First-principles data

| compound | system | functional | C 2s share of the orbital emptied by vertical ionization [%] | C 2p share of the orbital emptied by vertical ionization [%] | F 2p share of the orbital emptied by vertical ionization [%] | share of the orbital emptied by vertical ionization that lies outside the free atoms' occupied shells [%] | root-mean-square radius of the orbital emptied by vertical ionization [Å] |
|---|---|---|---|---|---|---|---|
| gaseous CF2 | name: difluorocarbene | ωB97M-V//ωB97X-D3(BJ) | 42 | 30 | 24 | 4 | 1.2 |